DFT results

ωB97X-D3(BJ) run on gaseous WF5(NEtMe)⁻, doublet, anion of: (ethylmethylamido)pentafluorotungsten finished: highest F Hirshfeld spin population = 0.05, Hirshfeld spin population on the NEtMe ligand = 0.03
ωB97X-D3(BJ) run on gaseous NbF5(CO)⁻, doublet, anion of: carbonylpentafluoroniobium finished: highest F Hirshfeld spin population = 0.06, Hirshfeld ρ_s(CO ligand) = 0.26
ωB97X-D3(BJ) run on gaseous WF5(NHtBu)⁻, doublet, anion of: (tert-butylamido)pentafluorotungsten finished: highest F Hirshfeld spin population = 0.06, Hirshfeld spin population on the tert-butylamido ligand = 0.04
ωB97X-D3(BJ) run on gaseous NbF5(C2H4)⁻, doublet, anion of: (ethylene)pentafluoroniobium finished: highest F Hirshfeld spin population = 0.06, Hirshfeld spin population on the ethylene ligand = 0.27
ωB97X-D3(BJ) run on gaseous ZrF4(NCMe)⁻, doublet, anion of: (acetonitrile)tetrafluorozirconium finished: highest F Hirshfeld spin population = 0.01, Hirshfeld spin population on the acetonitrile ligand = 0.88
ωB97X-D3(BJ) run on gaseous TiF4(PMe3)⁻, doublet, anion of: tetrafluoro(trimethylphosphine)titanium finished: highest F Hirshfeld spin population = 0.04, sum of Hirshfeld atomic spin populations over the PMe3 ligand = 0.02
ωB97X-D3(BJ) run on gaseous WF5(OiPr)⁺, doublet, cation of: pentafluoro(isopropoxo)tungsten (remark: the ion is at best metastable) finished: highest F Hirshfeld spin population = 0.01, Hirshfeld spin population summed over the atoms of the isopropoxido ligand = 0.96
ωB97X-D3(BJ) run on gaseous TiF4(NHMe2)⁻, doublet, anion of: (dimethylamine)tetrafluorotitanium finished: highest F Hirshfeld spin population = 0.03, Hirshfeld spin population on the dimethylamine ligand = 0.02